First-principles data

Task: estimate the DFT (LDA) result for CdInPTe in R3m, No. 160.
Answer: formation energy from the elements -0.22 eV atom⁻¹